| Compound | System | Theory | Remark | Result |
|---|---|---|---|---|
| amorphous InGaZnO4 quenched at 270 K/ps | O atom (neighbours Ga at 1.85 Å (which has 4 O), Ga at 1.85 Å (4 O), In at 2.26 Å (5 O); 2.37 Å from the defect) at an O vacancy (charge +2; the missing O was bonded to 2 Ga and 1 Zn; nearest metals Ga at 2.1 Å, Ga at 2.7 Å, Zn at 2.7 Å, Ga at 3.4 Å and Zn at 3.9 Å), 1 eV broadening, energy scale calibrated to ZnO's measured peak | r2SCAN with a full core hole | not checked against measurements; a learned potential made the glass | peak absorption cross section at the oxygen K edge (1st peak out of 2) 1.24 Mb; absolute height of the 2nd of 2 peaks in the oxygen K-edge absorption spectrum 0.58 Mb |
| amorphous In-Ga mixed oxide with a molar In-to-Ga ratio of 2:1 | mean spectrum of 8 random O atoms, defect-free, quenched sample 8, 1 eV broadening, energy scale calibrated to ZnO's measured peak | r2SCAN with a full core hole | not checked against measurements; a learned potential made the glass | O K-edge XAS cross section at the maximum of the sole peak 1.00 Mb |